monoclinic C$_{11}$H$_{18}$BNO$_5$ (P2$_1$, monoclinic); r2SCAN+rVV10; NN H–O separation: 0.98 Å; NN H–N separation: 1.03 Å; NN C–H separation: 1.08 Å; NN C–O separation: 1.26 Å; NN B–O separation: 1.37 Å; smallest carbon–carbon separation d$_{min}$: 1.39 Å
tetragonal Ba$_2$Pd$_3$In$_4$Sn (P$\bar{4}$m2, tetragonal); DFT-r2SCAN; NN Pd–In separation: 2.71 Å; NN In–Sn separation: 2.88 Å; NN Ba–In separation: 3.59 Å
MnZn7 (Fm-3m); DFT-r2SCAN; NN Mn–Zn separation: 2.70 Å; smallest zinc–zinc separation d$_{min}$: 2.70 Å
triclinic K$_2$Pu$_3$O$_8$(TeO$_3$)$_2$ (P$\bar{1}$, triclinic); r2SCAN+U; NN Pu–O separation: 1.77 Å; NN Te–O separation: 1.86 Å; NN K–O separation: 2.75 Å
AuSr4N2 (Cmcm, #63); r2SCAN+rVV10; NN Sr–N separation: 2.58 Å; NN Sr–Au separation: 3.13 Å
orthorhombic Mg$_2$MnRuAs$_2$ (Ibam, orthorhombic); DFT-r2SCAN; NN Mn–As separation: 2.54 Å; NN Ru–As separation: 2.56 Å; NN Mg–As separation: 2.68 Å
tetragonal BaAg$_2$Ta$_2$O$_7$ (I4/mmm, tetragonal); DFT-r2SCAN; NN Ta–O separation: 1.89 Å; NN Ag–O separation: 2.38 Å; NN Ba–O separation: 2.81 Å
tetragonal YbGa$_5$ (I4/mmm, tetragonal); DFT-r2SCAN; smallest gallium–gallium separation d$_{min}$: 2.41 Å; NN Yb–Ga separation: 3.23 Å
orthorhombic Zr$_3$NiO (Cmcm, orthorhombic); DFT-r2SCAN; NN Zr–O separation: 2.29 Å; NN Zr–Ni separation: 2.65 Å
hexagonal Ca$_4$Zn$_3$F$_{14}$ (P$\bar{6}$2m, hexagonal); DFT-r2SCAN; NN Zn–F separation: 1.94 Å; NN Ca–F separation: 2.33 Å
Ti5C3As2 (R-3m); DFT-r2SCAN; NN Ti–C separation: 2.12 Å; NN Ti–As separation: 2.62 Å
tetragonal Hf$_2$Ni$_2$Al (P4/mbm, tetragonal); DFT-r2SCAN; smallest nickel–nickel separation d$_{min}$: 2.50 Å; NN Hf–Ni separation: 2.57 Å; NN Ni–Al separation: 2.74 Å
tetragonal VNi$_{14}$Sb (P4/mmm, tetragonal); DFT-r2SCAN; smallest nickel–nickel separation d$_{min}$: 2.43 Å; NN Ni–Sb separation: 2.52 Å; NN V–Ni separation: 2.52 Å
orthorhombic Y$_3$Ru$_2$Zn$_9$ (Immm, orthorhombic); DFT-r2SCAN; smallest zinc–zinc separation d$_{min}$: 2.52 Å; NN Ru–Zn separation: 2.57 Å; NN Y–Ru separation: 2.91 Å; NN Y–Zn separation: 2.95 Å
monoclinic Ho$_5$Tc$_2$O$_{12}$ (C2/m, monoclinic); DFT-r2SCAN; NN Tc–O separation: 1.94 Å; NN Ho–O separation: 2.19 Å
tetragonal Rb$_4$GeSe$_4$ (P4$_2$/nmc, tetragonal); r2SCAN+rVV10; NN Ge–Se separation: 2.37 Å; NN Rb–Se separation: 3.45 Å
Na5TcO4F2 (Amm2); DFT-r2SCAN; NN Tc–O separation: 1.83 Å; NN Na–F separation: 2.19 Å
ZrSn(PO4)2 (C2/m); DFT-r2SCAN; NN P–O separation: 1.50 Å; NN Zr–O separation: 2.03 Å; NN Sn–O separation: 2.46 Å
Tl3CuMn2Cl8 (P-3m1); r2SCAN+U+rVV10; NN Mn–Cl separation: 2.30 Å; NN Cu–Cl separation: 2.50 Å; NN Tl–Cl separation: 2.97 Å
monoclinic Fr$_2$K$_4$Zn$_2$O$_5$ (C2/m, monoclinic); DFT-r2SCAN; NN Zn–O separation: 1.87 Å; NN K–O separation: 2.62 Å; NN Fr–O separation: 3.09 Å
Ca6AuN3Br2 (P-3m1); DFT-r2SCAN; NN Ca–N separation: 2.44 Å; NN Ca–Br separation: 3.08 Å; NN Ca–Au separation: 3.11 Å
monoclinic CuMgScS$_3$ (P2$_1$/m, monoclinic); DFT-r2SCAN; NN Cu–S separation: 2.26 Å; NN Sc–S separation: 2.55 Å; NN Mg–S separation: 2.64 Å
monoclinic CdH$_2$P$_2$O$_7$ (C2/c, monoclinic); DFT-r2SCAN; NN H–O separation: 1.01 Å; NN P–O separation: 1.48 Å; NN Cd–O separation: 2.19 Å
tetragonal CuAu$_6$ (P4/mmm, tetragonal); DFT-r2SCAN; smallest gold–gold separation d$_{min}$: 2.80 Å; NN Cu–Au separation: 2.81 Å
orthorhombic BaCuCrTe$_3$ (Cmcm, orthorhombic); r2SCAN+rVV10; NN Cu–Te separation: 2.58 Å; NN Cr–Te separation: 2.83 Å; NN Ba–Te separation: 3.49 Å
SrPb2MnBr8 (P2/m); r2SCAN+U+rVV10; NN Mn–Br separation: 2.70 Å; NN Pb–Br separation: 3.01 Å; NN Sr–Br separation: 3.01 Å
rhombohedral Sc$_8$Ge$_3$PTe$_4$ (R$\bar{3}$m, rhombohedral); DFT-r2SCAN; NN Sc–P separation: 2.70 Å; NN Sc–Ge separation: 2.71 Å; NN Sc–Te separation: 2.97 Å
triclinic Ba$_2$Fe$_5$Ge$_4$ (P$\bar{1}$, triclinic); DFT-r2SCAN; NN Fe–Ge separation: 2.40 Å; smallest iron–iron separation d$_{min}$: 2.44 Å; NN Ba–Ge separation: 3.30 Å
tetragonal Ba$_2$Pt$_3$AuSb$_4$ (P$\bar{4}$m2, tetragonal); r2SCAN+rVV10; NN Pt–Sb separation: 2.68 Å; NN Au–Sb separation: 2.77 Å; NN Ba–Pt separation: 3.54 Å
orthorhombic Y$_2$B$_4$C (Immm, orthorhombic); DFT-r2SCAN; NN B–C separation: 1.49 Å; smallest boron–boron separation d$_{min}$: 1.76 Å; NN Y–C separation: 2.41 Å
triclinic La$_5$C$_2$I$_9$ (P$\bar{1}$, triclinic); r2SCAN+rVV10; smallest carbon–carbon separation d$_{min}$: 1.47 Å; NN La–C separation: 2.34 Å; NN La–I separation: 3.19 Å
Li3Pm3ZrSe8 (R-3m); r2SCAN+rVV10; NN Zr–Se separation: 2.72 Å; NN Li–Se separation: 2.81 Å; NN Pm–Se separation: 2.90 Å